First-principles data

| compound | symmetry | case | functional | result |
|---|---|---|---|---|
| Pb<sub>2</sub>CdAs<sub>2</sub> (100) | No. 36 | 4.5-Å-thick slab | DFT (PBEsol) | conduction band minimum below the vacuum level 2.96 eV |
| TiRu<sub>2</sub>Cu (110) | No. 123 | 4.3-Å-thick slab | r2SCAN meta-GGA | DOS within ~0.2 eV of E<sub>F</sub> 0.915 states/eV per atom |